Simulation summary

[SOGGA] In2AlAs3 (C2), (100) surface, 18.9 Å film: electron affinity χ = 4.2 eV
[HSE06] Sr4O3F2 (C2/m), (001) surface, 15.3 Å film: electron affinity χ = 1.0 eV
[PBEsol] InGa2As2Sb (Cm), (010) surface, 6.3 Å film: electron affinity χ = 4.7 eV
[TM] SnGeSe2 (P21/m), sheet, 1 layer: electron affinity χ = 3.4 eV
[HSE06] CuInS2, (010)-oriented film, thickness ≈ 8 Å, indices referred to the ordered cell: electron affinity χ = 4.0 eV
[PBEsol] Fr2NaAlCl6 (Fm-3m), (110)-oriented surface, 10.9-Å-thick slab: electron affinity χ = 2.8 eV
[HSE06] Ga5NPAs3 (Imm2), (010) surface, 7.6 Å film: electron affinity χ = 4.3 eV
[PBEsol] FrAuSe (Cmcm), (100)-oriented surface, 3.6-Å-thick slab: electron affinity χ = 2.4 eV
[LDA] PtGeS (Pca21), (100)-oriented surface, 5.9-Å-thick slab: electron affinity χ = 5.0 eV
[HSE03] Cs2PtF6 (P-3m1), (11-20)-oriented surface, 9.3-Å-thick slab: electron affinity χ = 3.3 eV
[PBEsol] Cs2TiBr5I (I4mm), (100)-oriented surface, 11.5-Å-thick slab: electron affinity χ = 4.8 eV
[PBEsol] RbK2P (Fm-3m), (110)-oriented surface, 8.4-Å-thick slab: electron affinity χ = 2.5 eV
[optB88-vdW] Hf3Se4Te2 (C2/m), atomically thin sheet, 2-layer: electron affinity χ = 5.0 eV
[EV93] Ba2ZnBi2 (Cmc21), (100)-oriented surface, 4.9-Å-thick slab: electron affinity χ = 1.7 eV
[r2SCAN] Ca2LaSbO6 (P21/c), (001)-oriented surface, 8.2-Å-thick slab (remark: doubtful: the cells may differ in a second way, such as a distortion that only some of them made, so their differences needn't come from the stated change): electron affinity χ = 1.2 eV
[HSE06+D3] HfSnPtSe6 (Cm), atomically thin sheet, 1-layer-thick film: electron affinity χ = 4.6 eV
[LDA] In2Al3P3Sb2 (R3m), (11-20)-oriented surface, 8.3-Å-thick slab: electron affinity χ = 4.2 eV
[HSE06] InAl2As3 (Pmn21), (100) surface, 8.2 Å film: electron affinity χ = 3.8 eV
[r2SCAN] InAlCl6, sheet: electron affinity χ = 3.8 eV
[optB88-vdW] Cd2HgTe3 (Pmn21), (100)-oriented surface, 9.2-Å-thick slab: electron affinity χ = 4.1 eV
[WC] Pb4SnS5 (I4/m), (110)-oriented surface, 6.6-Å-thick slab: electron affinity χ = 3.2 eV
[AM05] Mg2Cd3S3Se2 (Imm2), (100)-oriented surface, 4.2-Å-thick slab: electron affinity χ = 3.3 eV
[r2SCAN] Cs3TaO4 (I-42m), (100) surface, 15.3 Å film: electron affinity χ = 1.6 eV
[HSE06] K3F2Br (Immm), (100)-oriented surface, 12.8-Å-thick slab: electron affinity χ = 1.0 eV